Q: What does PBE+D3(BJ) give for AuIn (space group No. 166)?
A: The electronic density of states near the Fermi level (within about 0.2 eV) is 0.353 states/eV per atom, the ⟨vF⟩ is 12.80 10⁵ m/s and the relative total energy (Cmmm phase taken as zero) is -5.65 meV per atom.